Calculated properties

Calculations on CsKAuP [P21/m, #11] with r²SCAN+D3(BJ)-ATM yield an average electron effective mass of 0.34 m_e.

Calculations on NaAgHgSiSeTe3 [P1, #1] with HSE06 hybrid DFT yield an average electron effective mass of 0.15 m_e.

Calculations on Sr3Ca3GeO8 [C2/m, #12] with vdW-DF yield an average electron effective mass of 0.46 m_e.

With DFT-LDA, we obtain for K4CdAsP [R3m] an average electron effective mass of 0.24 m_e.